Simulation summary

| compound | symmetry | theory | remark | magnetization M [μB per atom] | experiment |
|---|---|---|---|---|---|
| SnCoCu$_{2}$S$_{4}$ | I$\bar{4}$2m | r²SCAN | in its own antiferromagnetic order | 0.00 | - |
| tetragonal V$_{5}$Si$_{3}$ | - | LDA | - | 0.00 | - |
| B2 RhY | - | B3LYP | - | 0.00 | - |
| α-Mn$_{2}$O$_{3}$ | Pbca | HSE06 | in its own antiferromagnetic order | 0.00 | - |
| corundum-type V2O3 | R-3c | r2SCAN+D4 | in its own antiferromagnetic order | 0.00 | - |
| GdFeO3 | Pnma | HSE06+D3 | in its own antiferromagnetic order | 0.00 | saturation moment per atom = 0.0098 μB (orthoferrite, in a saturating field, weak ferromagnetic moment of canted antiferromagnet) |
| thiospinel Cr$_{2}$MnS$_{4}$ | - | AM05 | - | 0.14 | saturation moment per atom = 0.186 μB (spinel, low temperature, canted Mn sublattice) |
| hcp Ho | - | r2SCAN0 | 4f moments left out | 0.74 | saturation moment per atom = 10.34 μB (magnetization) |
| VEuO$_{4}$ | I4$_{1}$/amd | vdW-DF3-opt2 | - | 1.00 | - |
| Co2MnGe | Fm-3m | vdW-DF-cx | - | 1.25 | saturation moment per atom = 1.28 μB (L21, spontaneous magnetisation at 4.2 or 5 K) |
| Fe$_{3}$Y | R$\bar{3}$m | r2SCAN+D4 | - | 1.61 | saturation moment per atom = 1.25 μB |
| perovskite CuKF$_{3}$ | I4/mcm | r2SCANh | in its own antiferromagnetic order | 0.00 | - |
| Heusler Co2TiSn | Fm-3m | LAK | - | 0.50 | saturation moment per atom = 0.49 μB (full Heusler) |
| rock salt EuS | - | HSEsol | - | 3.50 | saturation moment per atom = 3.44 μB (rock-salt) |
| Fe$_{2}$BaSe$_{3}$ | Pnma | PBE0 | in its own antiferromagnetic order | 0.00 | - |
| FeBaF$_{4}$ | Cmc2$_{1}$ | PBE+D3 | in its own antiferromagnetic order | 0.00 | - |